Computed values

With LAK, we obtain for Sr2Pd2Al in No. 43 (r²SCAN geometry, c < a < b setting) an areal ballistic conductance for transport normal to the (001) plane of 0.189 ×10¹⁵ S/m², an areal ballistic conductance for transport normal to the (100) plane of 0.218 ×10¹⁵ S/m², an areal ballistic conductance for transport normal to the (010) plane of 0.290 ×10¹⁵ S/m², an areal ballistic conductance for transport normal to the (110) plane of 0.242 ×10¹⁵ S/m², an areal ballistic conductance for transport normal to the (101) plane of 0.203 ×10¹⁵ S/m² and an areal ballistic conductance for transport normal to the (011) plane of 0.210 ×10¹⁵ S/m².
With LAK + Boltzmann transport with a constant mean free path, we obtain for rock-salt ScSe in Fm-3m (r2SCAN structure) (remark: the same calculation in r2SCAN missed its lab check; the lattice has imaginary phonons at 295 K in one or more functionals) an initial slope dρ_H/dB of the ordinary Hall resistivity at 295 K (negative if electron-like) of -1.98 ×10⁻¹⁰ m³/C.
With ωB97X-D3(BJ), we obtain for the gas-phase reaction MoO2Br2 + B(OH)(OSiH3)2 → MoO(OB(OSiH3)2)(OH)Br2 (second reactant: a molecular model of boron's hydroxyl; surface modeled: silica) a singlet TS entropy relative to isolated reactants (T = 298 K, p = 1 bar) of -185.3 J/(mol K) and a zero-point energy correction to the activation enthalpy from separated reactants (singlet pathway) of -9.1 kJ/mol.
Calculations on gaseous Ag(PF3) (name: (trifluorophosphine)silver) with B2GP-PLYP-D3(BJ)//ωB97X-D3(BJ) (remark: not checked against measurements) yield an IE_v of 7.05 eV, an IE_ad of 6.46 eV, a vertical electron affinity EA_v of 1.17 eV, an adiabatic electron affinity of 1.48 eV and an anion VDE of 1.61 eV.
Calculations on B-doped Mo(100) (one substitutional B in the topmost layer) with r2SCAN+rVV10 on rescaled rev-vdW-DF2 geometries (remark: the same calculation in rev-vdW-DF2 missed its lab check on pure metals; run without spin, though it may be magnetic) yield a substitution energy of B for Mo (B referenced to gas-phase BH3 minus 3/2 H2, Mo to solid Mo) of -1.59 eV and a seg. energy (ref. like site at depth 4.6 Å, negative favors this site) of -3.04 eV.
With r2SCAN+rVV10//rev-vdW-DF2, we obtain for Mo(HCl)(NH)Cl2* dissociation to Mo(NH)Cl2* + HCl* on β-Mo2N(001) (Mo/N termination) (remark: the same calculation in rev-vdW-DF2 missed its lab check) a barrier height from the adsorbed reactant to the transition state of 0.41 eV.
Calculations on the reaction Ru(chd)(CO)3 → RuC9H8O3(NH2)* (in which the surface's Si-N bond parts, with what it took from the surface in brackets; Ru(chd)(CO)3 = tricarbonyl(1,3-cyclohexadiene)ruthenium) at a full inhibitor layer of acetylacetone (enol) (bound by Hacac + NH2* → C5H7O2* + NH3; 3.4 per nm²), less one molecule per cell, on amorphous Si3N4 with 4.3 NH2 and 4.3 NH per 100 Å² of surface (A = 1.16 nm², P = 10 Pa) with transition-state theory on rev-vdW-DF2//r2SCAN+rVV10 (remark: not checked against measurements; a lower path may exist; its edge-sharing tetrahedra may be unusually reactive; one patch of a glass that a learned potential made; the slab has a lower form; with estimated vibrations) yield a log10 of the first-order rate constant for reaction of the adsorbed species, in s⁻¹, at 250 °C of -5.7.
Calculations on Br in place of one Ni atom 3.8 Å below the Ni-terminated δ-Ni2Si(100) surface (axes b < a < c, Br relaxes off the site) with RPBE on rescaled rev-vdW-DF2 geometries (remark: the same calculation in rev-vdW-DF2 missed its lab check on pure metals; the clean slab may be magnetic) yield an energy to replace nickel with bromine, using ferromagnetic solid nickel and gas-phase HBr minus ½ H2 as reservoirs of 5.03 eV.